Simulation summary

(01-18) rhombohedral ordered Ba0.75Sr0.25O surface in R-3m, rhombohedral
functional: r2SCAN
IP: 3.30 eV

(20-1) monoclinic Li4Ca3Si2N6 surface in C2/m, monoclinic
functional: r2SCAN+rVV10
IP: 3.20 eV

NiAs2O4 in P42/mbc, (110) surface
functional: r2SCAN+U+rVV10
IP: 6.29 eV

(100) orthorhombic YAgSe2 surface in Pnma, orthorhombic
functional: r2SCAN
IP: 6.07 eV

(110) body-centered cubic silver phosphate surface
functional: r2SCAN
IP: 5.30 eV

Sr3Mg4ON4 in R-3m, (01-18) surface
functional: r2SCAN
IP: 3.00 eV

Dy8Si8O27 in P2/m, (11-1) surface
functional: r2SCAN
remark: 4f levels left out
IP: 5.64 eV

(110) orthorhombic MgGa2SiN4 surface in Pmn2_1, orthorhombic
functional: r2SCAN
IP: 5.16 eV

(021) orthorhombic CaAg3F6 surface in Cmmm, orthorhombic
functional: r2SCAN
IP: 6.31 eV

(111) cubic NdB3C3 surface in Pm-3n, cubic
functional: r2SCAN
remark: 4f levels left out
IP: 3.24 eV

monoclinic lead pyrovanadate (Pb2V2O7) in C2/m, monoclinic, (010) slab
functional: r2SCAN
IP: 5.87 eV

MgSiO3 post-perovskite in Cmcm, (112) surface
functional: r2SCAN
IP: 6.49 eV